Relaxed structures from a DFT study of N on As's site at the Ga core of the perfect 60° dislocation in GaAs (F-43m)

They can include metastable forms and reference structures, such as a clean host or a free molecule. Learned potentials proposed many of the starting structures, and made any amorphous part.

The defect in the dipole's cell (As287Ga288N, charge -1, net moment 1 μB), relaxed in r2SCAN:
576
Lattice="18.9511 -19.7375 -0.8986 22.6495 19.7375 0.508 0 0 16.0337" pbc="T T T"
As 24.783 -0.433 -0.225
As 23.02 -3.708 0.011
Ga 18.338 -2.883 -0.002
Ga 25.324 -2.855 0.011
Ga 23.182 -6.167 0.14
As 16.101 -3.759 0.086
As 20.633 -16.862 0.211
Ga 23.015 -16.025 0.208
As 23.186 -13.556 0.237
As 25.609 -10.267 0.23
Ga 20.925 -9.452 0.223
As 20.875 -6.992 0.163
As 27.965 -6.903 0.203
Ga 16.262 -6.202 0.225
As 30.358 -3.408 0.171
Ga 16.1 -16.04 0.271
As 16.268 -13.586 0.33
Ga 25.552 -12.76 0.252
Ga 18.572 -12.744 0.267
As 18.62 -10.288 0.269
Ga 27.955 -9.424 0.27
Ga 30.306 -5.963 0.268
Ga 14.048 -9.498 0.389
As 14.005 -7.07 0.391
Ga 11.647 -3.015 0.417
As 11.14 -0.64 0.385
As 11.761 -10.318 0.514
Ga 32.911 -2.736 0.468
Ga 9.476 -6.366 0.625
As 7.162 -7.04 0.73
As 9.473 -3.983 0.746
As 40.419 -0.437 0.662
As 33.58 -0.344 0.694
Ga 35.948 0.422 0.677
As 36.443 2.859 0.847
Ga 5.17 -2.856 0.878
Ga 1.191 0.437 1.048
Ga 34.399 7.003 0.966
As 5.708 -0.438 1.073
Ga 8.134 0.332 1.068
As 8.821 2.746 1.139
Ga 31.792 3.945 1.091
As 32.068 6.337 1.069
N 29.896 3.31 1.241
Ga 29.813 10.29 1.173
Ga 30.244 1.303 1.263
Ga 11.361 3.454 1.266
As 11.317 6.006 1.251
Ga 13.656 6.927 1.327
Ga 27.571 7.102 1.267
As 13.66 9.449 1.273
As 27.52 9.514 1.277
Ga 16.007 10.273 1.348
As 16.066 12.76 1.349
Ga 25.335 13.584 1.345
Ga 25.458 3.726 1.433
As 18.413 6.151 1.411
As 25.328 6.182 1.367
Ga 20.721 6.979 1.41
As 20.675 9.441 1.379
Ga 22.981 10.278 1.357
As 23.031 12.735 1.381
Ga 18.427 13.556 1.394
As 25.504 16.038 1.421
As 14.449 -0.542 1.547
As 16.262 2.836 1.466
As 23.218 2.86 1.522
Ga 18.569 3.685 1.498
As 18.621 16.02 1.453
Ga 20.994 16.861 1.464
Ga 16.68 0.386 1.67
Ga 23.614 0.42 1.746
As 21.359 -0.44 1.758
As 28.343 -0.197 1.758
As 19.523 -3.717 2.025
Ga 21.799 -2.88 1.985
As 26.644 -3.589 2.052
Ga 14.936 -2.929 2.073
Ga 28.987 -2.632 2.077
Ga 19.521 -16.025 2.225
Ga 22.036 -12.728 2.242
As 22.098 -10.26 2.229
Ga 24.43 -9.434 2.223
As 17.42 -7.015 2.229
As 24.407 -6.952 2.158
Ga 19.699 -6.171 2.159
Ga 26.737 -6.084 2.179
As 17.182 -16.885 2.262
As 19.705 -13.564 2.264
Ga 15.166 -12.73 2.344
As 29.12 -10.311 2.291
Ga 17.477 -9.461 2.276
As 31.479 -6.878 2.3
As 15.192 -10.296 2.376
Ga 12.872 -6.264 2.413
Ga 33.857 -6.114 2.448
As 12.753 -3.851 2.4
Ga 10.639 -9.52 2.542
As 34.01 -3.634 2.5
Ga 32.353 0.798 2.521
As 10.616 -7.121 2.6
Ga 36.443 -2.865 2.563
As 36.966 -0.436 2.69
Ga 39.343 0.416 2.681
Ga 6.075 -6.205 2.76
Ga 8.462 -3.093 2.794
Ga 35.374 3.802 2.827
As 6.159 -3.773 2.858
Ga 28.942 3.836 2.908
As 35.524 6.217 2.944
As 2.268 -0.418 3.046
As 33.072 3.11 2.953
As 9.05 -0.725 3.096
Ga 4.646 0.436 3.076
As 5.198 2.865 3.108
Ga 7.65 3.622 3.138
Ga 30.983 7.139 3.098
As 7.759 6.116 3.162
As 28.743 6.255 3.205
Ga 10.14 6.896 3.233
As 30.963 9.535 3.157
As 12.673 2.707 3.311
Ga 12.49 10.329 3.255
Ga 26.397 10.308 3.298
As 26.428 12.743 3.338
Ga 13.151 0.235 3.431
As 26.711 2.949 3.385
Ga 14.997 3.638 3.427
As 14.884 6.124 3.357
As 21.892 6.159 3.421
Ga 17.215 6.966 3.402
Ga 24.173 7.002 3.365
As 17.185 9.443 3.362
As 24.118 9.453 3.355
Ga 19.516 10.261 3.383
As 19.576 12.727 3.396
Ga 21.905 13.561 3.396
Ga 24.433 16.884 3.442
As 19.778 2.858 3.531
Ga 22.054 3.702 3.509
As 22.098 16.019 3.458
As 17.9 -0.445 3.724
Ga 20.161 0.41 3.721
Ga 27.067 0.528 3.691
As 24.843 -0.408 3.781
As 23.03 -3.696 4.016
Ga 18.34 -2.879 4.007
Ga 25.337 -2.842 4.012
Ga 23.187 -6.16 4.145
As 16.104 -3.753 4.096
As 20.633 -16.862 4.22
Ga 23.015 -16.025 4.216
As 23.185 -13.556 4.245
As 25.608 -10.268 4.237
Ga 20.925 -9.449 4.229
As 20.879 -6.987 4.17
As 27.962 -6.904 4.206
Ga 16.268 -6.194 4.233
As 30.333 -3.408 4.167
Ga 16.065 -16.042 4.262
As 16.258 -13.586 4.333
Ga 25.551 -12.76 4.259
Ga 18.565 -12.745 4.273
As 18.619 -10.286 4.275
Ga 27.954 -9.425 4.274
Ga 30.3 -5.964 4.264
Ga 14.065 -9.481 4.398
As 14.012 -7.058 4.4
Ga 11.647 -3.018 4.426
As 11.14 -0.643 4.395
As 11.783 -10.288 4.525
Ga 32.847 -2.683 4.47
Ga 9.476 -6.371 4.633
As 33.329 -0.23 4.584
Ga 35.794 0.458 4.644
As 7.162 -7.048 4.74
As 40.425 -0.441 4.67
As 9.473 -3.987 4.754
As 36.384 2.876 4.816
Ga 5.17 -2.857 4.888
Ga 32.122 3.963 5.033
Ga 34.431 7.042 4.975
As 5.707 -0.439 5.083
Ga 8.134 0.331 5.077
Ga 1.194 0.437 5.057
As 8.821 2.746 5.149
As 29.891 3.108 5.083
As 32.123 6.358 5.073
Ga 27.591 7.028 5.239
Ga 29.815 10.282 5.185
Ga 11.362 3.454 5.276
As 11.318 6.006 5.259
Ga 13.656 6.927 5.336
As 13.66 9.45 5.281
As 27.537 9.461 5.265
Ga 25.521 3.745 5.396
As 18.416 6.151 5.422
As 25.329 6.185 5.367
Ga 20.724 6.979 5.421
As 20.676 9.441 5.39
Ga 16.007 10.274 5.357
Ga 22.982 10.275 5.368
As 23.032 12.733 5.392
As 16.067 12.761 5.356
Ga 18.428 13.556 5.403
Ga 25.336 13.583 5.36
As 25.505 16.036 5.433
As 16.264 2.836 5.477
As 23.267 2.868 5.507
Ga 18.57 3.685 5.51
As 18.621 16.019 5.46
Ga 20.994 16.859 5.472
As 14.45 -0.541 5.558
Ga 16.681 0.386 5.682
Ga 23.636 0.426 5.741
As 21.376 -0.434 5.761
As 28.271 -0.351 5.763
As 19.529 -3.712 6.032
Ga 21.806 -2.876 5.991
As 26.611 -3.647 6.063
Ga 14.936 -2.928 6.082
Ga 28.957 -2.754 6.111
Ga 30.255 0.926 6.057
Ga 19.504 -16.026 6.224
Ga 22.029 -12.734 6.248
As 22.09 -10.268 6.236
Ga 24.421 -9.448 6.231
As 17.424 -7.012 6.237
As 24.392 -6.972 6.166
Ga 19.702 -6.168 6.166
Ga 26.719 -6.126 6.188
As 17.158 -16.882 6.255
As 19.697 -13.567 6.27
As 29.119 -10.31 6.298
Ga 17.481 -9.46 6.285
As 31.476 -6.873 6.302
Ga 15.17 -12.732 6.356
As 15.197 -10.296 6.386
Ga 12.872 -6.265 6.423
Ga 33.852 -6.099 6.443
As 12.753 -3.851 6.41
As 34.004 -3.609 6.475
Ga 10.639 -9.522 6.553
As 10.615 -7.123 6.611
Ga 36.437 -2.849 6.559
As 36.91 -0.411 6.638
Ga 39.309 0.422 6.659
Ga 6.077 -6.211 6.77
Ga 8.463 -3.096 6.801
Ga 32.548 0.73 6.761
As 6.16 -3.778 6.866
Ga 35.433 3.787 6.871
As 33.146 3.085 7.011
As 35.529 6.21 6.957
As 9.049 -0.728 7.104
As 2.269 -0.419 7.055
Ga 4.645 0.436 7.085
As 5.195 2.866 7.117
Ga 7.648 3.623 7.147
Ga 31.003 7.111 7.107
Ga 28.78 3.888 7.165
As 7.758 6.116 7.17
As 28.729 6.295 7.247
Ga 10.139 6.897 7.241
As 30.967 9.514 7.164
As 12.675 2.708 7.32
Ga 12.489 10.332 7.261
Ga 26.414 10.274 7.293
As 26.435 12.718 7.34
Ga 13.149 0.236 7.44
As 26.615 2.905 7.439
Ga 15.001 3.638 7.438
As 14.886 6.125 7.365
As 21.902 6.154 7.429
Ga 17.217 6.965 7.411
Ga 24.183 6.996 7.382
As 17.186 9.442 7.37
As 24.125 9.446 7.363
Ga 19.517 10.261 7.394
As 19.576 12.727 7.405
Ga 21.906 13.559 7.405
As 19.8 2.859 7.534
Ga 22.086 3.698 7.506
As 22.098 16.018 7.467
Ga 24.433 16.883 7.452
As 17.911 -0.442 7.732
Ga 20.176 0.41 7.728
Ga 27.058 0.486 7.729
As 24.832 -0.434 7.791
As 23.022 -3.707 8.027
Ga 18.343 -2.878 8.015
Ga 25.33 -2.869 8.028
As 16.106 -3.752 8.103
As 20.617 -16.859 8.224
Ga 23.005 -16.026 8.222
As 25.605 -10.273 8.246
Ga 20.924 -9.453 8.239
As 20.875 -6.991 8.179
As 27.96 -6.916 8.218
Ga 16.27 -6.194 8.241
Ga 23.183 -6.17 8.156
As 30.341 -3.43 8.192
Ga 16.095 -16.04 8.287
As 16.264 -13.584 8.347
As 23.18 -13.558 8.252
Ga 25.548 -12.764 8.267
Ga 18.568 -12.744 8.284
As 18.62 -10.287 8.285
Ga 27.953 -9.434 8.284
Ga 30.303 -5.983 8.279
Ga 14.066 -9.482 8.406
As 14.014 -7.058 8.409
Ga 11.646 -3.018 8.435
As 11.139 -0.643 8.403
As 11.784 -10.291 8.534
Ga 32.883 -2.735 8.489
Ga 9.475 -6.372 8.643
As 7.164 -7.056 8.749
As 40.401 -0.431 8.657
As 33.507 -0.317 8.712
Ga 35.906 0.441 8.689
As 9.472 -3.988 8.764
Ga 5.17 -2.858 8.893
As 36.434 2.868 8.859
Ga 34.437 7.038 8.987
As 5.708 -0.44 9.089
Ga 8.134 0.331 9.085
Ga 1.178 0.441 9.054
Ga 32.118 3.961 9.058
As 32.127 6.354 9.094
As 8.821 2.745 9.155
As 29.88 3.123 9.221
Ga 29.82 10.271 9.194
Ga 11.361 3.455 9.283
As 11.317 6.007 9.266
Ga 13.656 6.929 9.343
Ga 27.586 7.039 9.288
As 13.659 9.451 9.287
As 27.536 9.467 9.292
As 18.421 6.15 9.429
As 25.33 6.173 9.387
Ga 20.731 6.974 9.43
As 20.681 9.437 9.397
Ga 16.005 10.279 9.359
Ga 22.988 10.27 9.376
As 23.034 12.728 9.399
As 16.063 12.769 9.354
Ga 18.424 13.564 9.405
Ga 25.341 13.569 9.361
As 25.508 16.027 9.436
As 16.276 2.838 9.485
As 23.244 2.855 9.54
Ga 18.59 3.684 9.518
Ga 25.487 3.728 9.458
As 18.615 16.03 9.457
Ga 20.989 16.866 9.475
As 14.451 -0.54 9.564
Ga 16.682 0.387 9.687
As 21.383 -0.439 9.774
As 28.278 -0.363 9.795
Ga 23.648 0.414 9.765
As 19.526 -3.715 10.041
Ga 21.803 -2.881 10.003
As 26.61 -3.657 10.078
Ga 14.937 -2.928 10.09
Ga 28.957 -2.768 10.129
Ga 30.278 0.893 10.05
Ga 19.51 -16.026 10.244
As 22.089 -10.269 10.246
Ga 24.42 -9.452 10.241
As 17.422 -7.014 10.246
As 24.39 -6.977 10.177
Ga 19.7 -6.171 10.176
Ga 26.718 -6.134 10.199
As 17.167 -16.882 10.286
As 19.699 -13.567 10.282
Ga 22.03 -12.735 10.259
As 29.118 -10.314 10.308
Ga 17.479 -9.462 10.295
As 31.477 -6.884 10.317
Ga 15.169 -12.734 10.368
As 15.196 -10.298 10.396
Ga 12.871 -6.265 10.432
As 12.753 -3.851 10.418
Ga 33.857 -6.122 10.458
As 34.018 -3.64 10.502
Ga 10.638 -9.525 10.563
As 10.615 -7.125 10.619
Ga 36.452 -2.863 10.575
As 36.972 -0.431 10.682
Ga 39.347 0.419 10.684
Ga 6.075 -6.208 10.774
Ga 8.461 -3.095 10.81
Ga 32.569 0.721 10.766
As 6.158 -3.776 10.873
Ga 35.43 3.782 10.893
As 33.142 3.079 11.037
As 35.528 6.207 10.971
As 9.049 -0.727 11.112
As 2.263 -0.417 11.051
Ga 4.641 0.437 11.087
As 5.193 2.865 11.12
Ga 31.002 7.102 11.132
Ga 7.647 3.621 11.152
As 7.757 6.114 11.177
Ga 10.138 6.894 11.249
As 30.967 9.507 11.176
As 12.675 2.709 11.325
As 28.735 6.274 11.289
Ga 12.489 10.325 11.272
Ga 26.411 10.279 11.316
Ga 13.15 0.236 11.447
Ga 15 3.638 11.441
Ga 28.805 3.858 11.354
As 14.885 6.126 11.371
As 21.902 6.152 11.442
Ga 17.216 6.967 11.415
Ga 24.184 6.99 11.399
As 17.185 9.445 11.372
As 24.125 9.442 11.376
Ga 19.516 10.262 11.396
As 19.574 12.729 11.406
As 26.433 12.722 11.353
Ga 21.904 13.562 11.408
As 26.625 2.896 11.484
Ga 22.094 3.696 11.544
As 22.097 16.022 11.466
Ga 24.433 16.884 11.451
As 19.805 2.86 11.555
As 17.905 -0.444 11.736
Ga 20.167 0.409 11.732
As 24.857 -0.431 11.813
Ga 27.097 0.482 11.79
As 23.022 -3.707 12.037
Ga 18.341 -2.879 12.024
Ga 25.331 -2.868 12.042
As 16.104 -3.754 12.112
As 20.634 -16.862 12.234
Ga 23.015 -16.026 12.231
Ga 20.923 -9.454 12.249
As 20.874 -6.993 12.189
As 27.959 -6.917 12.229
Ga 23.182 -6.17 12.166
As 30.338 -3.435 12.207
Ga 16.076 -16.043 12.31
As 23.185 -13.559 12.261
Ga 25.55 -12.764 12.276
Ga 18.567 -12.746 12.295
As 18.618 -10.289 12.295
As 25.606 -10.273 12.255
Ga 27.953 -9.434 12.294
Ga 16.268 -6.196 12.25
Ga 30.302 -5.983 12.292
As 16.261 -13.588 12.359
Ga 14.063 -9.486 12.415
As 14.012 -7.061 12.418
Ga 11.647 -3.017 12.442
As 11.139 -0.642 12.41
As 11.781 -10.296 12.544
Ga 32.879 -2.749 12.5
Ga 9.475 -6.37 12.65
As 40.433 -0.44 12.675
As 33.515 -0.335 12.707
Ga 35.915 0.44 12.702
As 7.161 -7.047 12.754
As 9.473 -3.987 12.771
Ga 5.168 -2.855 12.901
As 36.401 2.871 12.897
Ga 34.424 7.032 12.999
As 5.703 -0.437 13.095
Ga 8.131 0.332 13.092
Ga 1.198 0.437 13.066
Ga 32.103 3.928 13.1
As 32.12 6.332 13.115
As 8.819 2.746 13.163
Ga 29.812 10.283 13.195
Ga 11.361 3.455 13.29
As 11.316 6.007 13.275
Ga 27.588 7.028 13.316
As 13.659 9.449 13.298
As 27.536 9.462 13.309
As 29.894 3.078 13.417
As 18.415 6.152 13.435
As 25.332 6.17 13.405
Ga 13.655 6.927 13.352
Ga 20.724 6.979 13.437
As 20.675 9.441 13.403
Ga 16.008 10.27 13.369
Ga 22.981 10.276 13.381
As 23.03 12.735 13.404
As 16.069 12.756 13.367
Ga 18.429 13.554 13.415
Ga 25.335 13.584 13.366
As 25.502 16.038 13.443
As 16.264 2.836 13.49
Ga 18.571 3.685 13.522
Ga 25.553 3.728 13.525
As 18.628 16.017 13.47
Ga 21 16.86 13.484
As 14.45 -0.541 13.572
As 23.286 2.866 13.573
Ga 16.681 0.386 13.694
As 21.367 -0.438 13.773
Ga 23.626 0.418 13.761
As 28.309 -0.343 13.852
As 19.524 -3.716 14.05
Ga 21.801 -2.88 14.011
As 26.611 -3.651 14.088
Ga 14.936 -2.928 14.098
Ga 28.955 -2.741 14.137
Ga 19.522 -16.027 14.247
Ga 24.422 -9.45 14.249
As 24.39 -6.975 14.186
Ga 19.699 -6.172 14.185
Ga 26.716 -6.126 14.209
As 17.184 -16.885 14.286
As 19.703 -13.567 14.289
Ga 22.034 -12.734 14.266
As 22.091 -10.269 14.255
As 29.119 -10.311 14.319
Ga 17.476 -9.464 14.305
As 17.42 -7.017 14.254
As 31.478 -6.878 14.329
Ga 15.164 -12.739 14.378
As 15.191 -10.302 14.405
Ga 12.871 -6.263 14.439
As 12.753 -3.85 14.426
Ga 33.861 -6.126 14.467
As 34.029 -3.648 14.506
Ga 30.233 0.918 14.55
Ga 10.637 -9.519 14.569
As 10.616 -7.12 14.627
Ga 36.461 -2.866 14.581
As 36.992 -0.438 14.686
Ga 39.36 0.415 14.688
Ga 6.074 -6.204 14.782
Ga 8.462 -3.093 14.817
Ga 32.647 0.695 14.772
As 6.158 -3.772 14.88
Ga 35.376 3.779 14.939
As 35.521 6.2 14.98
As 9.049 -0.724 15.119
As 2.267 -0.417 15.07
Ga 4.645 0.437 15.101
As 5.197 2.865 15.132
As 33.071 3.083 15.122
Ga 30.974 7.139 15.124
Ga 7.649 3.623 15.163
As 7.758 6.116 15.187
As 30.962 9.535 15.178
As 12.673 2.708 15.334
As 28.728 6.279 15.326
Ga 10.139 6.896 15.259
Ga 12.49 10.328 15.282
Ga 26.399 10.303 15.311
As 14.884 6.125 15.381
As 21.894 6.157 15.447
Ga 17.215 6.966 15.425
Ga 24.176 7.001 15.405
As 17.184 9.443 15.385
As 24.118 9.452 15.379
Ga 19.515 10.262 15.407
As 19.575 12.728 15.42
As 26.428 12.74 15.355
Ga 21.904 13.562 15.419
Ga 13.15 0.237 15.455
Ga 14.997 3.638 15.45
Ga 22.06 3.699 15.532
As 22.097 16.021 15.482
Ga 24.432 16.886 15.465
As 19.781 2.857 15.552
As 26.722 2.902 15.551
Ga 28.949 3.865 15.602
As 17.903 -0.447 15.746
Ga 20.165 0.408 15.74
Ga 27.014 0.444 15.783
